{"formula": "[SnCl3(OH)]2− in water", "case": "disphenoidal geometry, multiplicity 1", "xc": "B3LYP-D4/C-PCM with 12 explicit outer waters", "remark": "a species often fell apart among outer waters", "average Sn–Cl bond length [Å]": 2.796, "average Sn–OH bond length [Å]": 2.124, "H-bond count with outer waters (solute as donor)": 0.00, "number of HOH···solute hydrogen bonds from the outer waters": 8}